Simulation summary

When hexagonal titanium chromium iridium boride (TiCrIr₂B₂) (space group P6̄2m) is calculated with r2SCAN, the stiffness coefficient c11 is 518 GPa, the stiffness coefficient c12 is 140 GPa, the stiffness coefficient c13 is 186 GPa, the stiffness coefficient c33 is 366 GPa and the stiffness coefficient c44 is 160 GPa.
When tetragonal cesium strontium chloride is calculated with r²SCAN+rVV10, the stiffness coefficient c11 is 31.7 GPa, the stiffness coefficient c12 is 18.9 GPa, the stiffness coefficient c13 is 15.5 GPa, the stiffness coefficient c33 is 59.8 GPa, the stiffness coefficient c44 is 8.0 GPa and the stiffness coefficient c66 is 16.5 GPa.
We ran r2SCAN on orthorhombic intermetallic TiMn₆Al₆ (space group Imm2) and found that its stiffness coefficient c44 is 79.3 GPa, its stiffness coefficient c55 is 67.2 GPa and its stiffness coefficient c66 is 68.6 GPa.
When triclinic NaLi₂BP₂O₈ (space group P1̄) is calculated with r2SCAN, the stiffness coefficient c45 is -2.4 GPa, the stiffness coefficient c46 is -3.2 GPa and the stiffness coefficient c56 is 0.6 GPa.
We ran r²SCAN+rVV10 on monoclinic strontium calcium yttrium telluride (Sr₂CaYTe₄) (space group P2/m) and found that its stiffness coefficient c46 is 15.1 GPa.
We ran r²SCAN+rVV10 on monoclinic C₁₀H₁₄O₃ (space group P2₁) and found that its stiffness coefficient c11 is 20.9 GPa, its stiffness coefficient c12 is 9.5 GPa, its stiffness coefficient c13 is 7.8 GPa, its stiffness coefficient c22 is 18.2 GPa, its stiffness coefficient c23 is 2.9 GPa and its stiffness coefficient c33 is 30.8 GPa.
When orthorhombic barium magnesium sulfide (BaMg₂S₃) (space group Immm) is calculated with r2SCAN, the stiffness coefficient c11 is 89.7 GPa, the stiffness coefficient c12 is 33.2 GPa, the stiffness coefficient c13 is 36.9 GPa, the stiffness coefficient c22 is 108 GPa, the stiffness coefficient c23 is 38.9 GPa and the stiffness coefficient c33 is 115 GPa.
When orthorhombic intermetallic Ca₃Zn₂In (space group Cmmm) is calculated with r2SCAN, the stiffness coefficient c44 is 36.6 GPa, the stiffness coefficient c55 is 38.8 GPa and the stiffness coefficient c66 is 10.0 GPa.
We ran r²SCAN+rVV10 on triclinic trizinc dicitrate dihydrate (space group P1̄) and found that its stiffness coefficient c45 is -1.7 GPa, its stiffness coefficient c46 is 6.2 GPa and its stiffness coefficient c56 is 4.8 GPa.
We ran r2SCAN on KSbB2O6 (space group Cc) and found that its stiffness coefficient c46 is 35.9 GPa.
When monoclinic silver arsenide (Ag₂As₃) (space group C2/m) is calculated with r2SCAN, the stiffness coefficient c44 is 26.4 GPa, the stiffness coefficient c55 is 23.8 GPa, the stiffness coefficient c66 is 2.8 GPa, the stiffness coefficient c15 is -15.9 GPa, the stiffness coefficient c25 is -1.7 GPa and the stiffness coefficient c35 is -3.6 GPa.
We ran r2SCAN on orthorhombic BiMnS₂Cl (space group Pnma) and found that its stiffness coefficient c44 is 30.9 GPa, its stiffness coefficient c55 is 26.0 GPa and its stiffness coefficient c66 is 24.2 GPa.
When Cs4In2S5 (space group P-1) is calculated with r²SCAN+rVV10, the stiffness coefficient c44 is 8.6 GPa, the stiffness coefficient c55 is 6.6 GPa, the stiffness coefficient c66 is 9.0 GPa, the stiffness coefficient c14 is -2.2 GPa, the stiffness coefficient c15 is 5.3 GPa and the stiffness coefficient c16 is 0.9 GPa.
We ran r2SCAN on CaMgSi2P4 (space group I-4) (remark: elastically unstable) and found that its stiffness coefficient c16 is -1.0 GPa.
When triclinic intermetallic Ag₂Zn₆Ga₃ (space group P1̄) is calculated with r2SCAN, the stiffness coefficient c44 is 37.0 GPa, the stiffness coefficient c55 is 14.8 GPa, the stiffness coefficient c66 is 19.6 GPa, the stiffness coefficient c14 is -0.6 GPa, the stiffness coefficient c15 is 6.0 GPa and the stiffness coefficient c16 is 10.6 GPa.
When AgPS (space group Pnma) is calculated with r2SCAN, the stiffness coefficient c11 is 129 GPa, the stiffness coefficient c12 is 24.9 GPa, the stiffness coefficient c13 is 61.9 GPa, the stiffness coefficient c22 is 89.1 GPa, the stiffness coefficient c23 is 35.9 GPa and the stiffness coefficient c33 is 94.7 GPa.
When C16H19OP (space group Pc) is calculated with r²SCAN+rVV10, the stiffness coefficient c44 is 6.0 GPa, the stiffness coefficient c55 is 9.0 GPa, the stiffness coefficient c66 is 7.3 GPa, the stiffness coefficient c15 is 1.8 GPa, the stiffness coefficient c25 is 0.3 GPa and the stiffness coefficient c35 is -2.9 GPa.
When monoclinic sodium chromium neptunium sulfide (Na₂Cr₂NpS₆) (space group C2/m) is calculated with r2SCAN, the stiffness coefficient c44 is 21.7 GPa, the stiffness coefficient c55 is 17.0 GPa, the stiffness coefficient c66 is 41.9 GPa, the stiffness coefficient c15 is -3.3 GPa, the stiffness coefficient c25 is 8.6 GPa and the stiffness coefficient c35 is 2.1 GPa.
We ran r²SCAN+rVV10 on monoclinic C₁₂H₁₇NO₄S (space group P2₁) and found that its stiffness coefficient c11 is 21.8 GPa, its stiffness coefficient c12 is 4.8 GPa, its stiffness coefficient c13 is 8.9 GPa, its stiffness coefficient c22 is 19.5 GPa, its stiffness coefficient c23 is 11.4 GPa and its stiffness coefficient c33 is 23.8 GPa.
When triclinic ZnGa₃ON₃ (space group P1) is calculated with r2SCAN, the stiffness coefficient c24 is 0.5 GPa, the stiffness coefficient c25 is -0.4 GPa, the stiffness coefficient c26 is 0.1 GPa, the stiffness coefficient c34 is 0.3 GPa, the stiffness coefficient c35 is 1.7 GPa and the stiffness coefficient c36 is 0.3 GPa.
We ran r2SCAN on tetragonal zirconium ruthenium rhodium boride (ZrRu₂RhB) (space group P4/mmm) and found that its stiffness coefficient c11 is 508 GPa, its stiffness coefficient c12 is 115 GPa, its stiffness coefficient c13 is 122 GPa, its stiffness coefficient c33 is 507 GPa, its stiffness coefficient c44 is 123 GPa and its stiffness coefficient c66 is 125 GPa.
We ran r²SCAN+rVV10 on rhombohedral intermetallic LaYBi₂ (space group R3̄m) and found that its stiffness coefficient c11 is 98.3 GPa, its stiffness coefficient c12 is 29.1 GPa, its stiffness coefficient c13 is 42.1 GPa, its stiffness coefficient c33 is 85.2 GPa, its stiffness coefficient c44 is 47.4 GPa and its stiffness coefficient c14 is 18.6 GPa.
When orthorhombic vanadium rhodium phosphide (VRhP) (space group Pnma) is calculated with r2SCAN, the stiffness coefficient c44 is 109 GPa, the stiffness coefficient c55 is 119 GPa and the stiffness coefficient c66 is 122 GPa.
We ran r2SCAN on orthorhombic intermetallic Y₄Pd₃Ag (space group Pmm2) and found that its stiffness coefficient c11 is 100 GPa, its stiffness coefficient c12 is 67.9 GPa, its stiffness coefficient c13 is 61.0 GPa, its stiffness coefficient c22 is 116 GPa, its stiffness coefficient c23 is 77.9 GPa and its stiffness coefficient c33 is 126 GPa.